Hf1 Li1 N1 O1 (space group P4/mmm) was studied in HSE06, where its calculated least direct gap equals 0.75 eV, its calculated band gap with spin-orbit coupling equals 0.63 eV and its calculated least direct gap with spin-orbit coupling equals 0.63 eV.

Co1 F5 Tl1 (space group C2/c) was studied in r2SCAN+U, where its sizes of spin moments (with spin-orbit coupling, Co) equals 2.62 μB.

Within r2SCAN+U+rVV10, Ag1 Br5 K2 Mn1 (space group Cmc21) is found to have an electron mass (along a) of 0.35 m_e, an electron mass (along b) of 0.46 m_e and an electron mass (along c) of 0.47 m_e.

Bi1 Ir1 Mg1 O6 (space group P-31c) was studied in r2SCAN, where its field gradient Vzz (Bi) equals 20.5 ×10²¹ V/m², its field gradient's asymmetry (Bi) equals 0.00, its quadrupole coupling size (Bi) equals 209 MHz, its highest NQR line (Bi) equals 34.8 MHz, its field gradient Vzz (Mg) equals 0.43 ×10²¹ V/m² and its field gradient's asymmetry (Mg) equals 0.00.

Within r2SCAN, Fe1 V3 Zr2 (space group P63/mmc) is found to have a mean Bader basin volume (Zr) of 15.8 Å³, a mean Bader basin volume (V) of 15.6 Å³ and a mean Bader basin volume (Fe) of 19.1 Å³.

Within r2SCAN, Ba1 O2 Zn1 (space group R-3m) is found to have a field gradient Vzz (Ba) of 9.56 ×10²¹ V/m², a field gradient's asymmetry (Ba) of 0.00, a quadrupole coupling size (Ba) of 54.6 MHz, a highest NQR line (Ba) of 27.3 MHz, a field gradient Vzz (Zn) of -21.4 ×10²¹ V/m² and a field gradient's asymmetry (Zn) of 0.00.

Al2 Ru2 Sc1 (space group P4/mbm) was studied in r2SCAN, where its absorption of a small sphere in water (400 to 700 nm) equals 18 μm²/μm³ and its absorption of a small sphere in water (700 to 1350 nm) equals 4.5 μm²/μm³.

Within r2SCAN+rVV10, S1 Se1 W1 (space group P-3m1) is found to have an electron effective mass of 0.44 electron masses.

Dy1 I6 Tb1 (space group C2) was studied in r2SCAN+rVV10, where its formation energy equals -1.62 eV per atom.

Within r2SCAN+rVV10, Ir1 Pt3 S8 (space group R-3m) (remark: metallic, and in good metals electrons carry most of the heat) is found to have a bulk over shear modulus of 2.46, a longitudinal sound speed of 3.44 km/s, a transverse sound speed of 1.77 km/s, a mean sound speed of 1.98 km/s, a Debye temperature of 220 K and a minimum lattice thermal conductivity of 0.54 W/(m K).

Fe1 I6 Rh1 (space group P-31m) was studied in r2SCAN+U+rVV10, where its largest spin moment within a sphere equals 3.84 μB.

Within HSE06, O6 Sr2 Ti1 V1 (space group C2/m) is found to have a calculated band gap of 1.73 eV.